Calculated properties

[r2SCAN meta-GGA] tetragonal CdGeN2 (No. 122): ΔHf = -0.10 eV/atom
[DFT (PBEsol)] rhombohedral Li2BiSe2Br (No. 160): full-QHA αV/3 at room temperature (PBEsol) = 19.3 ppm/K, PBEsol percentage of the other modes' thermal expansion cancelled at room temperature by phonons that stiffen on expansion = 9 %, adiabatic compression heating coefficient at room temperature calculated with PBEsol = 10.5 K/GPa
[r2SCAN meta-GGA] tetragonal La2Lu4Pd2Ag3 (No. 139) (remark: the magnetic order is undecided): magnetization M = 0.00 μB per atom
[HSE06 hybrid DFT] monoclinic Ca2(CN2)F2 (No. 10): ΔHf = -2.20 eV/atom